Simulation summary

crystal; symmetry; case; theory; area fraction of {101} facets in the Wulff shape [%]
calcium platinum germanide CaPtGe; Pnma, #62; face: (1 0 1); DFT-r2SCAN; 45